Calculated properties

Ba2HgO3 (space group R-3m)
functional: hybrid DFT (HSE06)
formation energy: -1.98 eV/atom

LaAuSTe (space group No. 166)
functional: rVV10
formation energy: -1.27 eV/atom